First-principles data

According to mBEEF, As_S in trigonal N2STh2 (P-3m1, No. 164) (1/6 substitution) has a total spin magnetic moment of the cell of 0.935 Bohr magnetons and a largest local spin magnetic moment μ_spin of 0.183 Bohr magnetons.
At the r2SCAN+rVV10 level, Mn_Lu in beta-Lu2O7Si2 (1/6 substitution) shows a total spin magnetic moment of the cell of 4 Bohr magnetons and a largest local spin magnetic moment μ_spin of 3.535 Bohr magnetons.
At the r²SCAN level, Ru_In in hexagonal GaInO3 (1/6 substitution) (remark: doubtful: the cell isn't fully relaxed) shows a total spin magnetic moment of the cell of 1.045 Bohr magnetons and a largest local spin magnetic moment μ_spin of 0.786 Bohr magnetons.
At the GGA-PBEsol level, F_O in monoclinic BiIO2Ra (C2/c, No. 15) (1/12 substitution) shows a total spin magnetic moment of the cell of 1 Bohr magnetons and a largest local spin magnetic moment μ_spin of 0.132 Bohr magnetons.
At the SCAN+rVV10 level, Mn_W in cubic O3W (1/8 substitution) (remark: doubtful: the cell isn't fully relaxed) shows a total spin magnetic moment of the cell of 5 Bohr magnetons and a largest local spin magnetic moment μ_spin of 2.493 Bohr magnetons.
At the r²SCAN level, Mn_Ir in cubic sodium barium iridium hydride NaBaIrH6 (F-43m, No. 216) (1/4 substitution) shows a total spin magnetic moment of the cell of 2 Bohr magnetons and a largest local spin magnetic moment μ_spin of 2.168 Bohr magnetons.
At the HSE level, Ir_Ag in monoclinic Ag2CO3 (P21/m, No. 11) (dopant: Ir, 25%) (remark: doubtful) shows a total spin magnetic moment of the cell of 0.400 Bohr magnetons and a largest local spin magnetic moment μ_spin of 0.292 Bohr magnetons.
According to LDA, Nb_Sc in scheelite O4ScV (1/8 substitution) has a total spin magnetic moment of the cell of 1.999 Bohr magnetons and a largest local spin magnetic moment μ_spin of 0.746 Bohr magnetons.
According to GGA-PBEsol, neutral V_Ga (site 3 of 6) in monoclinic Ga8N7P (Cm, No. 8) (32 atoms/cell) (remark: doubtful) has a total spin magnetic moment of the cell of 0.101 Bohr magnetons and a largest local spin magnetic moment μ_spin of 0.009 Bohr magnetons.
At the GGA-PBEsol level, a neutral Cd vacancy (site 2 of 3) in MgCd3Se4 (P3m1) (32-atom cell) (remark: doubtful: the moment doesn't fit the electron count, so bands are partly filled on this k-mesh) shows a total spin magnetic moment of the cell of 0.823 Bohr magnetons and a largest local spin magnetic moment μ_spin of 0.150 Bohr magnetons.
At the r²SCAN level, S_N in tetragonal manganese palladium nitride Mn7PdN2 (P4/mmm, No. 123) (1/8 substitution) (remark: doubtful) shows a total spin magnetic moment of the cell of 103.2 Bohr magnetons.
According to r2SCAN+rVV10, N_O (site 1 of 2) in rhombohedral nickel indium tantalum oxide Ni2InTaO6 (R3, No. 146) (1/24 substitution) has a total spin magnetic moment of the cell of 1 Bohr magnetons and a largest local spin magnetic moment μ_spin of 1.645 Bohr magnetons.